First-principles data

According to ωB97X-D3(BJ), the gas-phase reaction Al(CH3CH(CH3)O)(CH3)2 + SiF(OSiH3)3 → Al(CH3)2F + Si(OSiH3)3(OCH(CH3)2) (second reactant: a molecular model of a fluoride; surface modeled: silica) has a d(Al-O) for the reacting bond of reactant 1 of 1.70 angstrom, a Mayer's bond order for the reacting aluminum-oxygen bond in the first-listed reactant of 1.14, a Hirshfeld charge of Al in the first reactant of 0.61 e, a d(Si–F) of the reacting bond in the second reactant of 1.58 angstrom, a Mayer's bond order for the reacting silicon-fluorine bond in the second-listed reactant of 1.22 and a Hirshfeld atomic charge of Si at the reaction center in reactant 2 of 0.63 e.
At the RPBE level, boron replacing silicon (B_{Si}) in Mo3 Si1 (space group Pm3̄n, no. 223) (remark: not checked against measurements) shows a ΔE_f relative to the most stable B site (Mo-rich limit set by E_f = 0 for a native defect) of 0.00 eV, a ΔE_f relative to the most stable B site (Si-rich limit set by E_f = 0 for a native defect) of 0.90 eV and an E_f − E_f,min for B sites at mid-range chemical potentials of 0.00 eV.